Calculated properties

formula	space group	functional	result
La4Bi2SbAs	P2/m	r²SCAN+rVV10	G 33.9 GPa; elastic modulus (E) 85.2 GPa; negative ratio of transverse to axial strain 0.26; calculated density 7.11 g/cm³; bulk modulus of elasticity 58.0 GPa; universal elastic anisotropy index 1.3
Sc4Co2Ga5	P2/m	r²SCAN	ρλ along the worst axis 29.4 ×10⁻¹⁶ Ω m²; degree of spin polarization of the current 18 %